Calculated properties

We ran r2SCAN+rVV10 on Pm-3m TaIr3(110) on P6222 NbSi2(10-10), fit 2 and found that its work per unit area to separate the interface into two free surfaces is 6.53 J/m2, its closest atomic contact across the interface is 2.44 Å and its contact potential difference (CPD) is -0.193 eV. We ran r2SCAN+rVV10 on R-3c Ni3C (01-12) on P42/mnm RuO2 (100) and found that its work per unit area to separate the interface into two free surfaces is 2.70 J/m2, its closest atomic contact across the interface is 1.86 Å and its contact potential difference (CPD) is -0.912 eV. When Fd-3m MgCu2 (100) on Fm-3m MgO (100) is calculated with r2SCAN+rVV10 (remark: this method failed a lab check: work of separation), the work per unit area to separate the interface into two free surfaces is 0.810 J/m2. When P63mc AlN (10-10) on F-43m ZnTe (100) is calculated with r2SCAN+rVV10, the work per unit area to separate the interface into two free surfaces is 0.861 J/m2, the closest atomic contact across the interface is 1.97 Å and the dipole-induced potential shift at the interface is -0.318 eV. When P21 HfZrO4(001) [ferroelectric hafnia (100)] on Pnma GeS(001) is calculated with r2SCAN+rVV10, the work per unit area to separate the interface into two free surfaces is 0.455 J/m2, the closest atomic contact across the interface is 2.63 Å and the dipole-induced potential shift at the interface is 0.612 eV. When Fm-3m Li3Sb (110) on F-43m CdTe (110) is calculated with r2SCAN+rVV10, the work per unit area to separate the interface into two free surfaces is 1.04 J/m2, the closest atomic contact across the interface is 2.78 Å and the dipole-induced potential shift at the interface is -0.0859 eV. When Pnma Nb2C (100) on R-3m BaGeF6 (11-20), lattice match 2 is calculated with r2SCAN+rVV10 (remark: this method failed a lab check: work of separation), the work per unit area to separate the interface into two free surfaces is 0.666 J/m2. When P42/mnm RuO2(110) on P4/mbm Mo3B2(100) is calculated with r2SCAN+rVV10, the work per unit area to separate the interface into two free surfaces is 4.21 J/m2, the closest atomic contact across the interface is 1.37 Å and the contact potential difference (CPD) is 0.989 eV. We ran r2SCAN+rVV10 on Pt (001) in contact with ZnO (10−10) (remark: this method failed a lab check: a work of adhesion's change between two substrates) and found that its reversible work per unit area to separate the interface into two free surfaces is 2.04 J/m2, its adhesion work (no more than twice the surface energy of the metal) is 2.04 J/m2 and its Young contact angle θ_Y is 101 degrees. We ran r2SCAN+rVV10 on Pm-3m SrZrO3 (100) on F-43m GaAs (100), lattice match 2 and found that its work per unit area to separate the interface into two free surfaces is 1.36 J/m2, its closest atomic contact across the interface is 1.88 Å and its dipole-induced potential shift at the interface is -1.14 eV. When Fm-3m NaBr (100) on P4/nmm LaCuOSe (102) is calculated with r2SCAN+rVV10, the work per unit area to separate the interface into two free surfaces is 0.614 J/m2, the closest atomic contact across the interface is 2.33 Å and the dipole-induced potential shift at the interface is -0.393 eV. When Fm-3m KCl (110) on P-43m Cu3NbSe4 (110) is calculated with r2SCAN+rVV10, the work per unit area to separate the interface into two free surfaces is 0.575 J/m2, the closest atomic contact across the interface is 2.19 Å and the dipole-induced potential shift at the interface is -0.998 eV. When Fm-3m PbTe (100) on F-43m CdTe (100) is calculated with r2SCAN+rVV10, the work per unit area to separate the interface into two free surfaces is 0.559 J/m2, the closest atomic contact across the interface is 3.12 Å and the dipole-induced potential shift at the interface is -0.483 eV. We ran r2SCAN+rVV10 on P42/mnm SnO2(101) on P21212 As2SO6(001) and found that its work per unit area to separate the interface into two free surfaces is 0.659 J/m2, its closest atomic contact across the interface is 1.96 Å and its dipole-induced potential shift at the interface is -0.191 eV. When Fm-3m KCl(100) on Fm-3m CsF(100), fit 2 is calculated with r2SCAN+rVV10, the work per unit area to separate the interface into two free surfaces is 0.181 J/m2, the closest atomic contact across the interface is 2.81 Å and the dipole-induced potential shift at the interface is 0.677 eV. We ran r2SCAN+rVV10 on Fm-3m CaF2 (111) on R-3m RbHoO2 (0001), lattice match 2 and found that its work per unit area to separate the interface into two free surfaces is 0.129 J/m2, its closest atomic contact across the interface is 3.18 Å and its dipole-induced potential shift at the interface is 0.191 eV.